Computed values

A vacancy on the Hg sublattice in HgZn$_2$Te$_3$ (Cc) (growth conditions giving the lowest defect formation energy) was studied in r2SCAN+rVV10 with HSE06 band edges, where its formation energy with the Fermi level at midgap equals 0.66 eV. Within r2SCAN+rVV10 with HSE06 band edges, Se on the S site in Mg$_4$TeSe$_2$S (P$\bar{4}$m2) (growth conditions giving the lowest defect formation energy) (remark: Its formation energy is below zero at every Fermi level, so either the crystal takes up this defect in bulk, or a competing phase that would limit it isn't listed) is found to have a formation energy with the Fermi level at midgap of -0.16 eV. Li on Cd's site in MgCd2Te3 (Cc) (site 4a at 0.0 0.42 0.0, in the growth that favours it most) was studied in r2SCAN+rVV10 with HSE06 band edges, where its formation energy with the Fermi level at midgap equals 0.22 eV. Li on Be's site in ZnBe3Te4 (P-43m) (in the growth that favours it most) was studied in r2SCAN with HSE06 band edges, where its formation energy with the Fermi level at midgap equals -0.23 eV.